{"formula": "orthorhombic CoPt3Cu2", "sg": "Pmm2, No. 25", "xc": "PET-OMat-S (machine-learned potential)", "bulk modulus [GPa]": 190}
{"formula": "rhombohedral HfInSe2", "sg": "R3m, No. 160", "case": "neutral selenium vacancy (site 1 of 2), 28-atom cell, from the pure elements", "xc": "r2SCAN", "formation energy [eV]": 3.6}